When a Ga vacancy with 3 added H near the amorphous HfO2/amorphous InGa3Zn2O8 interface (depth in a-InGa3Zn2O8 = 3.0 Å, relative to interface 1) is calculated with r2SCAN (remark: one site in one model; the defect moves or rebonds away from this site; includes a wider rearrangement of the stack; not checked against measurements), the E_b relative to 3 free H atoms (positive if bound), E_F at the VBM of a-InGa3Zn2O8 is 14.26 eV.

When a Si vacancy with added 3 H near the interface of SiO2 on Si(001) (model 3) (3.4 Å into the Si from interface 1) is calculated with r2SCAN (remark: one site in one model; includes a wider rearrangement of the stack; not checked against measurements), the binding energy against dissociation into 3 free H atoms (positive = bound), with charge -1 conserved is 8.93 eV and the binding energy (positive if bound) relative to 3 free H atoms (Fermi level at the CBM of Si) is 8.93 eV.

We ran r2SCAN on a Si vacancy with added 3 H near the interface of SiO2 on the polar faces of 4H-SiC (4H-SiC(0001) Si-face/SiO2, interface no. 1, 3.2 Å on the semiconductor side) (remark: one site in one model; not checked against measurements) and found that its binding energy against dissociation into 3 free H atoms (positive = bound), with charge -1 conserved is 12.21 eV, its binding energy (positive if bound) relative to 3 free H atoms (Fermi level at mid-gap of 4H-SiC) is 12.21 eV and its binding energy (positive if bound) relative to 3 free H atoms (Fermi level at the CBM of 4H-SiC) is 11.11 eV.

We ran HSE06 on an In vacancy with added 3 H near the interface of amorphous HfO2 on amorphous In3GaZn2O8 (3.2 Å into the amorphous In3GaZn2O8 from interface 1) (remark: one site in one model; includes a wider rearrangement of the stack; not checked against measurements) and found that its binding energy against dissociation into 3 free H atoms (positive = bound), with charge 0 conserved is 13.29 eV.

We ran HSE06 on a Ga vacancy with 3 added H near the amorphous Al2O3/amorphous InGaZnO4 interface (depth in a-InGaZnO4 = 0.4 Å, relative to interface 1) (remark: one site in one model; includes a wider rearrangement of the stack; not checked against measurements) and found that its binding energy against dissociation into 3 free H atoms (positive = bound), with charge +2 conserved is 12.60 eV, its binding energy against dissociation into 3 free H atoms (positive = bound), with charge +1 conserved is 11.65 eV, its binding energy against dissociation into 3 free H atoms (positive = bound), with charge 0 conserved is 13.49 eV and its passivation energy gain relative to 3 free H atoms (positive = bound), for a midgap Fermi level in a-InGaZnO4 is 12.46 eV.